We ran r2SCAN with HSE06's shift on melt-quenched amorphous Ge₁₁Sb₅₁Te₃₈ (remark: a learned potential made the glass; this method failed a lab check: Tauc gap, between like materials) and found that its computed Tauc gap energy ET is 0.292 eV. We ran r2SCAN+U with HSE06's shift on melt-quenched amorphous 75.8SiO₂·18.6La₂O₃·5.6B₂O₃ (remark: a learned potential made the glass) and found that its computed Tauc gap energy ET is 6.422 eV and its n(633 nm) is 1.675. We ran r2SCAN with HSE06's shift on melt-quenched amorphous Ge₃₅Sb₅Te₆₀ (remark: a learned potential made the glass; this method failed a lab check: Tauc gap, between like materials) and found that its computed Tauc gap energy ET is 0.430 eV. We ran r2SCAN with HSE06's shift on melt-quenched amorphous In₁₁Ge₃₃Te₅₆ (remark: a learned potential made the glass; this method failed a lab check: Tauc gap, between like materials) and found that its computed Tauc gap energy ET is 0.456 eV. When melt-quenched amorphous Sb₅₆Te₂₈Se₁₆ is calculated with r2SCAN with HSE06's shift (remark: a learned potential made the glass; this method failed a lab check: Tauc gap, between like materials), the computed Tauc gap energy ET is 0.559 eV. We ran r2SCAN with HSE06's shift on melt-quenched amorphous Ge₄₄Sb₁₉Se₃₇ (remark: a learned potential made the glass; this method failed a lab check: Tauc gap, between like materials) and found that its computed Tauc gap energy ET is 0.472 eV. We ran r2SCAN with HSE06's shift on melt-quenched amorphous In₁₇Sb₁₃Se₇₀ and found that its computed Tauc gap energy ET is 1.449 eV and its n(1550 nm) is 2.900. When amorphous Si56La29Al15 oxide is calculated with r2SCAN+U with HSE06's shift (remark: a learned potential made the glass), the computed Tauc gap energy ET is 6.424 eV and the n(633 nm) is 1.701. When amorphous Ge39Sb10Te51 is calculated with r2SCAN with HSE06's shift (remark: a learned potential made the glass; this method failed a lab check: Tauc gap, between like materials), the computed Tauc gap energy ET is 0.475 eV. We ran r2SCAN with HSE06's shift on melt-quenched amorphous Ga₁₉Te₈₁ and found that its computed Tauc gap energy ET is 0.869 eV and its n(1550 nm) is 3.905. We ran r2SCAN+U with HSE06's shift on amorphous Al58Si21La12Ba9 oxide (remark: a learned potential made the glass) and found that its computed Tauc gap energy ET is 6.024 eV and its n(633 nm) is 1.691. We ran r2SCAN with HSE06's shift on melt-quenched amorphous Sb₆Te₆₉S₂₅ and found that its computed Tauc gap energy ET is 0.884 eV and its n(1550 nm) is 3.789. When amorphous Sb18Se82 is calculated with r2SCAN with HSE06's shift, the computed Tauc gap energy ET is 1.491 eV and the n(1550 nm) is 2.802.